Calculated properties

Task: estimate the PET-OMAD-S (machine-learned potential) result for monoclinic ordered In0.625Ga0.375P0.375Sb0.625 (Pm).
Answer: bulk modulus K 51 GPa